First-principles data

RPBE predicts that C diffusion along the coincidence interface of Rh(111) with Si-terminated 3C-SiC(111) (matched at 4:3 surface cells, rotated by 30°, SiC strained by 0.7% and 0.7%) (remark: the same calculation in r2SCAN missed its lab check; an idealized interface) has an energy of the substitutional C above the most stable state of C there of 1.15 eV and an energy of the interstitial C above the most stable state of C there of 0.00 eV.

r²SCAN predicts that diffusion of C along the fcc Rh Σ5 (210)[001] symmetric tilt GB (remark: this method missed its lab check) has an energy of the substitutional C above the most stable state of C there of 1.29 eV and an energy of the interstitial C above the most stable state of C there of 0.00 eV.